DFT results

* hafnium zirconate (HfZrO$_{4}$) in P$\bar{1}$, argon in an interstitial position (Ar$_{i}$), ordered alloy, chemical potentials referenced to the elemental phases: HSE06 (remark: a lower state may be missing; not checked against measurements) energy of defect formation with the Fermi level at the gap centre 6.80 eV, preferred defect charge q with the electron chemical potential at mid-gap 0.00 e, formation energy E$_{f}$ of the defect with charge +2 for a Fermi level at the top of the valence band 3.40 eV, formation energy E$_{f}$ of the defect with charge 0 for a Fermi level at the top of the valence band 6.80 eV
* tetragonal lead(II) titanate in P4mm, bismuth on the titanium site (BiTi), chemical potentials referenced to the elemental phases: r2SCAN with HSE06 band edges (remark: not converged with the cell's size; not checked against measurements) energy of defect formation with the Fermi level at the gap centre 7.41 eV, preferred defect charge q with the electron chemical potential at mid-gap -1 e
* Al$_{8}$SbAs$_{7}$ in F$\bar{4}$3m, zirconium on the aluminum site (ZrAl), ordered alloy, 16e, As×4 at 2.48 Å on average, atoms exchanged with elemental reservoirs: HSE06 (remark: a hybrid suits this metal reservoir poorly; not checked against measurements) energy of defect formation with the Fermi level at the gap centre 0.69 eV, preferred defect charge q with the electron chemical potential at mid-gap 1 e, formation energy E$_{f}$ of the defect with charge +1 for a Fermi level at the top of the valence band -0.15 eV, formation energy E$_{f}$ of the defect with charge 0 for a Fermi level at the top of the valence band 0.96 eV
* CdI2-type hafnium(IV) sulfide, platinum on the hafnium site (PtHf), chemical potentials referenced to the elemental phases: r2SCAN+rVV10 with HSE06 band edges (remark: not checked against measurements) energy of defect formation with the Fermi level at the gap centre 4.93 eV, preferred defect charge q with the electron chemical potential at mid-gap 0.00 e
* GaAlSb2 in P-4m2, Gd on Al's site, an ordered alloy, with the pure elements as reservoirs: rev-vdW-DF2 with HSE06 band edges (remark: the guest's 4f shell is frozen; not checked against measurements) energy of defect formation with the Fermi level at the gap centre 0.16 eV, preferred defect charge q with the electron chemical potential at mid-gap 0.00 e
* MgZnSe$_{2}$ in P$\bar{4}$m2, tungsten in an interstitial position (W$_{i}$), ordered alloy, chemical potentials referenced to the elemental phases: r2SCAN+rVV10 with HSE06 band edges (remark: a lower state may be missing; not checked against measurements) energy of defect formation with the Fermi level at the gap centre 5.14 eV, preferred defect charge q with the electron chemical potential at mid-gap 2 e
* cubic SrTiO3 in Pm-3m, Pt on Sr's site, with the pure elements as reservoirs: r2SCAN with HSE06 band edges (remark: not checked against measurements) energy of defect formation with the Fermi level at the gap centre 8.06 eV, preferred defect charge q with the electron chemical potential at mid-gap 0.00 e
* diarsenic triselenide (As$_{2}$Se$_{3}$) in C2/m, niobium on the arsenic site (NbAs), Wyckoff position 4i, 6-fold coordinated by Se at 2.68 Å on average, Δμ$_{i}$ = 0 for all elements (elemental references): rev-vdW-DF2 with HSE06 band edges (remark: not checked against measurements) energy of defect formation with the Fermi level at the gap centre -1.51 eV, preferred defect charge q with the electron chemical potential at mid-gap 2 e
* clausthalite (lead monoselenide), magnesium on the lead site (MgPb), chemical potentials referenced to the elemental phases: rev-vdW-DF2 with HSE06 band edges (remark: not checked against measurements) energy of defect formation with the Fermi level at the gap centre -1.20 eV, preferred defect charge q with the electron chemical potential at mid-gap 0.00 e
* zinc-blende indium monoantimonide, bismuth on the antimony site (BiSb), chemical potentials referenced to the elemental phases: rev-vdW-DF2 with HSE06 band edges (remark: an unsure finite-size correction; not checked against measurements) energy of defect formation with the Fermi level at the gap centre 0.31 eV, preferred defect charge q with the electron chemical potential at mid-gap 0.00 e
* ScAl7N8 in Cm, Ca on Al's site, an ordered alloy, on the 2a site with 4 N neighbours at a mean 1.91 Å, with the pure elements as reservoirs: r2SCAN with HSE06 band edges (remark: not converged with the cell's size; not checked against measurements) energy of defect formation with the Fermi level at the gap centre 2.41 eV, preferred defect charge q with the electron chemical potential at mid-gap -1 e
* α-TeO2 in P41212, Ir on Te's site, with the pure elements as reservoirs: HSE06 (remark: a hybrid suits this metal reservoir poorly; not checked against measurements) energy of defect formation with the Fermi level at the gap centre 2.71 eV, preferred defect charge q with the electron chemical potential at mid-gap -1 e, formation energy E$_{f}$ of the defect with charge +2 for a Fermi level at the top of the valence band 1.16 eV, formation energy E$_{f}$ of the defect with charge +1 for a Fermi level at the top of the valence band 1.82 eV, formation energy E$_{f}$ of the defect with charge 0 for a Fermi level at the top of the valence band 3.12 eV, formation energy E$_{f}$ of the defect with charge -1 for a Fermi level at the top of the valence band 4.80 eV
* GaAl$_{7}$N$_{8}$ in Cm, iridium on the gallium site (IrGa), ordered alloy, chemical potentials referenced to the elemental phases: rev-vdW-DF2 with HSE06 band edges (remark: not checked against measurements) energy of defect formation with the Fermi level at the gap centre 5.84 eV, preferred defect charge q with the electron chemical potential at mid-gap 0.00 e
* zinc-blende boron monoarsenide, strontium on the boron site (SrB), chemical potentials referenced to the elemental phases: r2SCAN with HSE06 band edges (remark: not converged with the cell's size; not checked against measurements) energy of defect formation with the Fermi level at the gap centre 5.89 eV, preferred defect charge q with the electron chemical potential at mid-gap 0.00 e
* Al7BN8 in Cm, vanadium (V, which isn't a vacancy) on B's site, an ordered alloy, with the pure elements as reservoirs: rev-vdW-DF2 with HSE06 band edges (remark: not checked against measurements) energy of defect formation with the Fermi level at the gap centre -0.06 eV, preferred defect charge q with the electron chemical potential at mid-gap 0.00 e
* stibnite diantimony trisulfide in Pnma, boron in an interstitial position (B$_{i}$), chemical potentials referenced to the elemental phases: HSE06 (remark: a lower state may be missing; not checked against measurements) energy of defect formation with the Fermi level at the gap centre 0.33 eV, preferred defect charge q with the electron chemical potential at mid-gap 1 e, formation energy E$_{f}$ of the defect with charge +3 for a Fermi level at the top of the valence band -2.25 eV, formation energy E$_{f}$ of the defect with charge +1 for a Fermi level at the top of the valence band -0.58 eV, formation energy E$_{f}$ of the defect with charge -1 for a Fermi level at the top of the valence band 2.43 eV
* Cu2O in Pn-3m, Sc on Cu's site, with the pure elements as reservoirs: r2SCAN with HSE06 band edges (remark: not checked against measurements) energy of defect formation with the Fermi level at the gap centre -3.18 eV, preferred defect charge q with the electron chemical potential at mid-gap 2 e
* Mg$_{3}$CdTe$_{4}$ in P$\bar{4}$3m, cobalt on the magnesium site (CoMg), ordered alloy, chemical potentials referenced to the elemental phases: HSE06 (remark: a hybrid suits this metal reservoir poorly; not checked against measurements) energy of defect formation with the Fermi level at the gap centre 1.19 eV, preferred defect charge q with the electron chemical potential at mid-gap 0.00 e, formation energy E$_{f}$ of the defect with charge 0 for a Fermi level at the top of the valence band 1.19 eV, formation energy E$_{f}$ of the defect with charge -1 for a Fermi level at the top of the valence band 3.47 eV
* GaAl$_{3}$P$_{4}$ in P$\bar{4}$3m, magnesium in an interstitial position (Mg$_{i}$), ordered alloy, chemical potentials referenced to the elemental phases: rev-vdW-DF2 with HSE06 band edges (remark: a lower state may be missing; not checked against measurements) energy of defect formation with the Fermi level at the gap centre 1.31 eV, preferred defect charge q with the electron chemical potential at mid-gap 2 e
* 2H-MoTe2 in P63/mmc, Na on Mo's site, with the pure elements as reservoirs: HSE06 (remark: a hybrid suits this metal reservoir poorly; not checked against measurements) energy of defect formation with the Fermi level at the gap centre 3.18 eV, preferred defect charge q with the electron chemical potential at mid-gap -1 e, formation energy E$_{f}$ of the defect with charge 0 for a Fermi level at the top of the valence band 3.45 eV, formation energy E$_{f}$ of the defect with charge -1 for a Fermi level at the top of the valence band 3.78 eV, formation energy E$_{f}$ of the defect with charge -2 for a Fermi level at the top of the valence band 4.43 eV
* cubic lanthanum sesquioxide, gold in an interstitial position (Au$_{i}$), chemical potentials referenced to the elemental phases: r2SCAN with HSE06 band edges (remark: a lower state may be missing; not checked against measurements) energy of defect formation with the Fermi level at the gap centre 2.90 eV, preferred defect charge q with the electron chemical potential at mid-gap 1 e
* zinc-blende CdS in F-43m, Be on Cd's site, with the pure elements as reservoirs: rev-vdW-DF2 with HSE06 band edges (remark: not checked against measurements) energy of defect formation with the Fermi level at the gap centre -0.51 eV, preferred defect charge q with the electron chemical potential at mid-gap 0.00 e
* MgZn$_{3}$Se$_{4}$ in P$\bar{4}$3m, gold on the zinc site (AuZn), ordered alloy, chemical potentials referenced to the elemental phases: rev-vdW-DF2 with HSE06 band edges (remark: not checked against measurements) energy of defect formation with the Fermi level at the gap centre 2.32 eV, preferred defect charge q with the electron chemical potential at mid-gap -1 e
* InAl3As4 in P-43m, Hf on In's site, an ordered alloy, with the pure elements as reservoirs: rev-vdW-DF2 with HSE06 band edges (remark: not checked against measurements) energy of defect formation with the Fermi level at the gap centre 0.42 eV, preferred defect charge q with the electron chemical potential at mid-gap 1 e
* Ga$_{7}$AlAs$_{8}$ in F$\bar{4}$3m, sodium in an interstitial position (Na$_{i}$), ordered alloy, chemical potentials referenced to the elemental phases: HSE06 (remark: a lower state may be missing; not checked against measurements) energy of defect formation with the Fermi level at the gap centre 0.75 eV, preferred defect charge q with the electron chemical potential at mid-gap 1 e, formation energy E$_{f}$ of the defect with charge +1 for a Fermi level at the top of the valence band 0.01 eV
* Al2SbAs in P-4m2, Bi on Al's site, an ordered alloy, with the pure elements as reservoirs: HSE06 (remark: not checked against measurements) energy of defect formation with the Fermi level at the gap centre 2.11 eV, preferred defect charge q with the electron chemical potential at mid-gap 0.00 e, formation energy E$_{f}$ of the defect with charge +2 for a Fermi level at the top of the valence band 1.38 eV, formation energy E$_{f}$ of the defect with charge +1 for a Fermi level at the top of the valence band 1.53 eV, formation energy E$_{f}$ of the defect with charge 0 for a Fermi level at the top of the valence band 2.11 eV
* ceria (CeO2) in Fm-3m, Ca on Ce's site, with the pure elements as reservoirs: rev-vdW-DF2 with HSE06 band edges (remark: not checked against measurements) energy of defect formation with the Fermi level at the gap centre 4.20 eV, preferred defect charge q with the electron chemical potential at mid-gap -2 e
* MgZn7Se8 in F-43m, Ag on Mg's site, an ordered alloy, with the pure elements as reservoirs: rev-vdW-DF2 with HSE06 band edges (remark: not checked against measurements) energy of defect formation with the Fermi level at the gap centre 2.98 eV, preferred defect charge q with the electron chemical potential at mid-gap -1 e
* rhombohedral BaTiO3 in R3m, Gd on Ba's site, with the pure elements as reservoirs: rev-vdW-DF2 with HSE06 band edges (remark: the guest's 4f shell is frozen; not checked against measurements) energy of defect formation with the Fermi level at the gap centre -1.31 eV, preferred defect charge q with the electron chemical potential at mid-gap 1 e
* Al$_{4}$Sb$_{3}$As in P$\bar{4}$3m, zinc in an interstitial position (Zn$_{i}$), ordered alloy, chemical potentials referenced to the elemental phases: rev-vdW-DF2 with HSE06 band edges (remark: a lower state may be missing; not checked against measurements) energy of defect formation with the Fermi level at the gap centre 1.26 eV, preferred defect charge q with the electron chemical potential at mid-gap 0.00 e
* zeta-diniobium pentoxide, cobalt on the niobium site (CoNb), chemical potentials referenced to the elemental phases: HSE06 (remark: a hybrid suits this metal reservoir poorly; not checked against measurements) energy of defect formation with the Fermi level at the gap centre 7.52 eV, preferred defect charge q with the electron chemical potential at mid-gap -2 e, formation energy E$_{f}$ of the defect with charge +4 for a Fermi level at the top of the valence band 3.71 eV, formation energy E$_{f}$ of the defect with charge +3 for a Fermi level at the top of the valence band 4.16 eV, formation energy E$_{f}$ of the defect with charge -2 for a Fermi level at the top of the valence band 11.60 eV, formation energy E$_{f}$ of the defect with charge -3 for a Fermi level at the top of the valence band 13.87 eV
* In3AlAs4 in P-43m, Er on In's site, an ordered alloy, with the pure elements as reservoirs: rev-vdW-DF2 with HSE06 band edges (remark: the guest's 4f shell is frozen; not checked against measurements) energy of defect formation with the Fermi level at the gap centre -0.94 eV, preferred defect charge q with the electron chemical potential at mid-gap 0.00 e